Compound, Symmetry, Case, expt., Functional, Remark, Result
trigonal I3 Li6 N1, P-3m1, -, -, TPSS, -, atomic volume 20 A^3/atom
MoRu3Si2, P4/mmm, -, -, TPSS, -, DOS within ~0.2 eV of E_F 0.392 states/eV per atom
cubic Al1 O4 V1, F-43m, "(001) biaxial strain, ε = -2%", -, DFT (PBEsol), -, atomic volume 21 A^3/atom
stannite Cu2HgGeS4, I-42m, "-2.25% strain along the [110] axis, no transverse cell relaxation", -, MACE-MPA-0 (machine-learned potential), without LO-TO splitting, maximum zone-center phonon frequency (no LO-TO splitting) 340 cm⁻¹
beta-SrCN2, -, "+5.4% shear, axes [11-20] and [0001]", -, MN12-SX, -, theoretical direct band gap 4.476 eV
monoclinic Ge2 Si2 Sn1, Cm, -, -, PET-MAD-S 1.6 (machine-learned potential), without LO-TO splitting, maximum zone-center phonon frequency (no LO-TO splitting) 461 cm⁻¹
monoclinic Ga1 In3 S1 Se2 Te1, Cm, -, -, SevenNet-0+D3(BJ) (machine-learned potential), -, atomic volume 29 A^3/atom
trigonal Se, P3121, +0.75% uniaxial strain along [1-100], "unstrained Se (trigonal, P3121): highest zone-centre phonon 237 cm⁻¹ (A1 mode, Raman scattering)", r2SCAN+D3(BJ), doubtful: it relaxed to a cell whose proportions differ from the given one's by over 8%; without LO-TO splitting, maximum zone-center phonon frequency (no LO-TO splitting) 235 cm⁻¹